Q: What does r2SCAN+rVV10 give for Cs2Sc2TiSe6 in #12?
A: The n(Cs 5p) per atom summed over filled states is 6.0, the band center ε_5p − E_VBM of occupied Cs states is -8.89 eV, the n(Sc 3d) per atom summed over filled states is 1.6, the n(Ti 3d) per atom summed over filled states is 2.5, the band center ε_3d − E_VBM of occupied Ti states is -2.68 eV and the n(Se 4p) per atom summed over filled states is 4.8.